First-principles data

Task: estimate the SevenNet-0 (machine-learned potential) result for gallium incorporated on the aluminum sublattice (6-fold site) in Pt2Al3 (P-3m1) (1-in-18 replacement).
Answer: substitution energy 0.68 eV